r2SCAN+U predicts that NiFe3Sb2(PO4)6 (space group R3) has a mean Bader charge (Ni) of 1.47 e, a mean Bader charge (Fe) of 2.06 e, a mean Bader charge (Sb) of 2.27 e, a mean Bader charge (P) of 3.89 e and a mean Bader charge (O) of -1.48 e.